Computed values

[rev-vdW-DF2] SiH₄* + F* -> SiH₃* + HF* step on the Si-terminated Mo₃Si(110) slab: stretched Si-H bond length in the TS geometry (bond breaking) = 2.21 angstrom, TS H···F distance (bond formation) = 1.13 angstrom, abs(ν_imag) at the TS, rigid slab = 627 cm^-1, q_ads(TS), net Bader charge = -0.66 e, ZPE correction to the forward barrier = -0.10 eV
[PBEsol on HSE06 geometries] alpha-quartz silica, Hᵢ-P_{Si} complex, charge -1, spin 1/2, about C1 symmetry, nucleus: Si with 4 O at 1.59 to 1.63 Å, 2.96 Å from the atom with the most spin (remark: this charge is never the stable one): net unpaired spin inside the atomic Voronoi polyhedron = 0.004 electrons
[r2SCAN meta-GGA] a-InGaZnO₄ cooled at a rate of 3 × 10¹² K/s, O atom (bonded to 2 In, 1 Ga and 1 Zn; 3.83 Å from the defect) at interstitial H (charge +1; as a hydroxyl; nearest metals In at 2.6 Å, Zn at 2.6 Å, In at 2.6 Å, Ga at 2.7 Å and Zn at 2.9 Å) (remark: not checked against measurements; a learned potential made the glass; includes a lasting rearrangement of the glass; without the cell's charged background, about 0.2 eV higher per unit of positive charge; with the core hole its sign may differ): O 1s binding energy shift without final-state effects, relative to the O average in the defect-free film = 0.64 eV, O 1s BE shift (initial state only, same atom, defective minus pristine) = 0.08 eV
[PBEsol at r2SCAN's lattice] 4H-silicon carbide, Oᵢ-As_{Si} complex, 4H, q = -1, Cs symmetry: mean separation of the defect's oxygen atom from 3 neighbouring silicon atoms = 1.745 angstrom
[r2SCAN+rVV10] a single Ir adatom on Cu(110) under 3% of biaxial compression (remark: this method missed its lab check on metal adatoms; the adatom is metastable, as it's lower once it enters or rearranges the surface; the adatom is partly embedded, or the surface buckles under it): E_b of the adatom relative to the free atom (negative = bound) = -5.893 eV
[r2SCAN+rVV10] single layer of NbOI₂-type NbOI₂, polar mode amplitude set to zero at the polar-phase cell parameters, biaxial strain -2% (remark: not checked against measurements; it has no polar well): relative energy vs. the polar state = 0.0 meV per 8-atom cell
[ωB97M(2) with measured sublimation enthalpies] reaction RuCp2(g) + 10 O2(g) → Ru(s) + 10 CO2(g) + 5 H2(g) (remark: the same calculation in ωB97M-V missed its lab check): reaction enthalpy ΔH at T = 298 K = -42.01 eV
[r2SCAN+rVV10] clean (110) surface of tungsten, C atom (in C10H9ClHf; bonded to 2 C and Hf, and to 2 W of the surface) of reacted HfCp2Cl2 (split into C10H9ClHf (on W), H (on W) and Cl (on W)), adsorbed at a surface density of 0.88 × 10¹⁴ per cm² (remark: other products may be lower): length of the shortest carbon–carbon bond = 1.44 angstrom, maximum C–C bond length = 1.47 angstrom, r(C-Hf) = 2.50 angstrom, shortest C–W bond length to the surface = 2.26 angstrom, longest adsorbate–surface C–W bond = 2.37 angstrom, height along the surface normal, measured from the adsorbate-free slab's topmost heavy atom = 1.9 angstrom
[r2SCAN meta-GGA] amorphous In-Zn-O with In:Zn = 1:1, Zn atom (neighbours O at 1.91, 1.96, 1.97 and 2.04 Å; nearest metal In at 2.91 Å; 3.96 Å from the defect) at interstitial H (charge +1; as a hydroxyl; nearest metals In at 2.3 Å, Zn at 2.5 Å, In at 2.6 Å, In at 2.6 Å and In at 2.9 Å) (remark: such values missed their lab check; a learned potential made the glass): ⁶⁷Zn C_Q = 13.9 MHz, EFG asymmetry parameter η = 0.42
[ωB97M-V//PBE0-D3(BJ)] gas-phase reaction Cr(Me-amd)3 + H2O → Cr(OH)(Me-amd)2 + HMe-amd, Me-amd: N,N'-dimethylacetamidinato (remark: not checked against measurements): reaction enthalpy ΔH_r at T = 298 K = 68.8 kJ mol⁻¹, reaction Gibbs energy, Δ_rG, at T = 298 K and p = 1 bar = 64 kJ mol⁻¹, reaction Gibbs energy, Δ_rG, at T = 500 K and p = 1 bar = 57 kJ mol⁻¹, reaction Gibbs energy, Δ_rG, at T = 700 K and p = 1 bar = 49 kJ mol⁻¹
[PBEsol on r2SCAN+rVV10 geometries] 180° polarization domain wall on (112̄0) in wurtzite-structure Al₀.₅₀₀Mg₀.₂₅₀Hf₀.₂₅₀N, armchair-type inversion domain boundary, one disorder realization with 240 sites (remark: not checked against measurements): E_DW = 192 mJ/m², average domain wall migration barrier per unit area for a one-step advance of a flat wall = 98 mJ/m²
[HSE06 hybrid DFT] m-hafnium oxide, Ni_{Hf} defect, charge +1, spin 1/2, about C1 symmetry, nucleus: O with 1 Ni at 1.87 Å and 3 Hf at 2.18 to 2.31 Å, 3.82 Å from the atom with the most spin (remark: a lower, rearranged state exists; the ground state is unsure): ¹⁷O A-tensor eigenvalue of smallest magnitude = 3.08 MHz, principal component of A(¹⁷O) with the second-largest magnitude = 3.58 MHz, largest-magnitude principal value of the ¹⁷O hyperfine tensor = 9.64 MHz, core correction A_1c to the ¹⁷O Fermi-contact hyperfine coupling = -1.66 MHz
[LDA on r2SCAN+rVV10 geometries] polar o-phase (Pca21) Hf₀.₅Zr₀.₅O₂ (111) film with 5 layers of metal ions and vacuum on both sides, P ∥ c, alternating Hf/Zr planes, 1 HCl(ads)/45 Å² on each face (remark: not checked against measurements): E(parent bulk) − E(monoclinic P21/c bulk) = 43.3 meV per cation
[HSE06 + transition-state theory with r2SCAN prefactors] H interstitial in amorphous In-Ga-Zn-O (In:Ga:Zn = 3:2:1), 174-atom model no. 8 (remark: a learned potential made the glass; the activation energy is too high, to judge by measurements): log₁₀(D / cm² s⁻¹) in charge state +1 at 100 °C = -15.7, log₁₀(D / cm² s⁻¹) in charge state +1 at 200 °C = -12.7, log₁₀(D / cm² s⁻¹) in charge state +1 at 300 °C = -10.9, log₁₀(D / cm² s⁻¹) in charge state +1 at 400 °C = -9.6
[r2SCAN molecular dynamics] clean Si₀.₅Ge₀.₅(100)-p(2×2) surface with buckled dimers, one impact of a neutral 50 eV Ar atom, incident at 75° from the normal, on a line that passes 1.98 Å from Ge at the top and 1.95 Å from Si 0.9 Å below the top, slab at 0 K, depths below the host's highest atom, negative above it (remark: one trajectory, not a mean): potential energy change at 26.3 fs = 1.97 eV, potential energy change at 30.6 fs = 0.88 eV, potential energy change at 50.2 fs = 4.07 eV, potential energy change at 69.2 fs = 1.48 eV, potential energy change at 94.7 fs = 1.94 eV, potential energy change at 116 fs = 0.98 eV
[rev-vdW-DF2//r2SCAN+rVV10] Cu₂O(100) with 5.6 bridging OH per 100 Å² (model for the native oxide on copper), reaction CoCp2 → C10H9Co* + H* (by C-H scission; CoCp2 = bis(cyclopentadienyl)cobalt), 1.43 nm² supercell (remark: not checked against measurements): reaction energy from the separated reactants to the adsorbed products, with the surface annealed = -0.63 eV